Computed values

formula; system; theory; remark; H − H(separated reactants) at 298 K [kJ mol⁻¹]
gas-phase GaF₃···GeH₄ adduct formed prior to ligand exchange to GaHF₂ and GeH₃F; spin-zero state; PW6B95-D3(BJ)//ωB97X-D3(BJ); not checked against measurements; -32.3
the product complex of the gas-phase ligand exchange TiHCl3 + SiH4 → TiH2Cl2 + SiH3Cl; singlet; PW6B95-D3(BJ)//ωB97X-D3(BJ); not checked against measurements; 74.3
exit-channel complex of the protolysis SiF(OCH₃)₃(g) + CH₃OH(g) → Si(OCH₃)₄(g) + HF(g); spin-zero state; ωB97M-V//ωB97X-D3(BJ); not checked against measurements; -1.0
product complex (PC) for the silylation Al(CH₃)₂Cl(g) + Si₂Cl₆(g) → Al(SiCl₃)(CH₃)₂(g) + SiCl₄(g); spin-zero state; r2SCAN-D4//ωB97X-D3(BJ); not checked against measurements; 41.5
reactant complex of the gas-phase ligand exchange TiH(N(CH3)2)2Cl + SiH4 → TiH2(N(CH3)2)2 + SiH3Cl; spin-zero state; ωB97M-V//ωB97X-D3(BJ); not checked against measurements; -5.0
WOF₃···SiH₃F product complex formed by gas-phase abstraction from WOF₄ by SiH₃; doublet state; PBE0-D3(BJ)//ωB97X-D3(BJ); "not checked against measurements; strong spin-orbit coupling is left out"; -125.1
reactant complex of the gas-phase oxidative addition Rh(MeCp) + CH4 → RhH(MeCp)(CH3); triplet multiplicity; r2SCAN-D4//ωB97X-D3(BJ); not checked against measurements; -57.9
reaction intermediate of MoI₄ + Zn(C₂H₅)₂ → Mo(C₂H₅)I₃ + Zn(C₂H₅)I (ligand exchange, gas phase); triplet, with both the old and the new bonds, off the path; PW6B95-D3(BJ)//ωB97X-D3(BJ); not checked against measurements; -43.6
the reactant complex of the gas-phase insertion SiH(CH3)3 + GeH2 → CH3Si(CH3)2GeH3; singlet; r2SCAN-D4//ωB97X-D3(BJ); not checked against measurements; -70.2
pre-reactive complex for the protonolysis reaction WBr₅ + CH₃SH → W(CH₃S)Br₄ + HBr in the gas phase; doublet state; PW6B95-D3(BJ)//ωB97X-D3(BJ); "not checked against measurements; strong spin-orbit coupling is left out"; -75.7
the reactant complex of the gas-phase ligand exchange TiCpCl3 + Zn(C2H5)2 → Ti(C2H5)CpCl2 + Zn(C2H5)Cl; singlet; PBE0-D3(BJ)//ωB97X-D3(BJ); not checked against measurements; -28.0
post-reaction complex of the ligand exchange Nb(CH₃)₂Cl₃ + Al(CH₃)₃ → Nb(CH₃)₃Cl₂ + Al(CH₃)₂Cl in the gas phase; spin-zero state; PW6B95-D3(BJ)//ωB97X-D3(BJ); not checked against measurements; -82.0
reactant complex of the gas-phase protolysis YCp3 + HCOOH → Y(HCOO)Cp2 + CpH; spin-zero state; ωB97M-V//ωB97X-D3(BJ); not checked against measurements; -62.3
product complex of the gas-phase ligand exchange Ti(N(CH3)2)2Cl2 + AlCl3 → Ti(N(CH3)2)Cl3 + Al(N(CH3)2)Cl2; spin-zero state; ωB97M-V//ωB97X-D3(BJ); not checked against measurements; -153.1
product complex of the gas-phase ligand exchange SiH2I2 + Al(N(CH3)2)3 → SiH2IN(CH3)2 + Al(N(CH3)2)2I; spin-zero state; PBE0-D3(BJ)//ωB97X-D3(BJ); not checked against measurements; -183.1
the product complex of the gas-phase ligand exchange VOCl3 + AlH(CH3)2 → VH(O)Cl2 + Al(CH3)2Cl; singlet; r2SCAN-D4//ωB97X-D3(BJ); not checked against measurements; -122.1
reactant complex (RC) of the gas-phase OAT reaction Ru(CH₂CHCHCH₂)(CO)₂ + N₂O → RuO(CH₂CHCHCH₂)(CO)₂ + N₂; spin-zero state; PW6B95-D3(BJ)//ωB97X-D3(BJ); not checked against measurements; -21.7
the reactant complex of the gas-phase ligand exchange GaH2(CH3) + BH3 → GaH3 + BH2CH3; singlet; PW6B95-D3(BJ)//ωB97X-D3(BJ); not checked against measurements; -152.9
reactant complex of the gas-phase abstraction Si(CH3)3(N(CH3)2) + Cl → Si(CH3)3(N(CH2)(CH3)) + HCl; doublet state; ωB97M-V//ωB97X-D3(BJ); not checked against measurements; -96.3
reactant complex of the gas-phase ligand exchange Pt(CH3)2(cod) + AlH(CH3)2 → PtH(CH3)(cod) + Al(CH3)3; "singlet; cod: 1,5-cyclooctadiene"; PW6B95-D3(BJ)//ωB97X-D3(BJ); not checked against measurements; -64.1
the reactant complex of the gas-phase oxidative addition Mo(C6H6)(CO)2 + CH3OH → MoH(C6H6)(CH3O)(CO)2; singlet; r2SCAN-D4//ωB97X-D3(BJ); not checked against measurements; -93.7
the reactant complex of the gas-phase ligand exchange Ta(CH3)2Cl3 + Al(CH3)3 → Ta(CH3)3Cl2 + Al(CH3)2Cl; singlet; PW6B95-D3(BJ)//ωB97X-D3(BJ); not checked against measurements; -32.5
pre-reactive complex for the protonolysis reaction NbBr₅ + H₂O₂ → Nb(OOH)Br₄ + HBr in the gas phase; spin-zero state; PBE0-D3(BJ)//ωB97X-D3(BJ); not checked against measurements; -56.3
gas-phase BCl(CH₃)₂···Al(CH₃)₃ adduct formed prior to ligand exchange to B(CH₃)₃ and Al(CH₃)₂Cl; spin-zero state; PBE0-D3(BJ)//ωB97X-D3(BJ); not checked against measurements; -29.2